Formula	Case	Theory	Remark	Barrier to permeation (highest point of the easiest path through the glass, relative to the free gas) [eV]	Barrier to diffusion (highest point of the easiest path through the glass, relative to the lowest site) [eV]	Zero-point correction to the barrier to permeation [eV]
amorphous SiO₂ network	one H2 molecule, at one cell's bottleneck, in a ring of 9 Si and 9 O atoms, centred 2.6 Å from the nearest atom of the undisturbed glass, closest contact H to O 2.39 Å	r²SCAN+rVV10	not checked against measurements; a learned potential made the glass; one of the path's saddles is unconfirmed, so the barrier may be too low	-0.01	0.11	0.06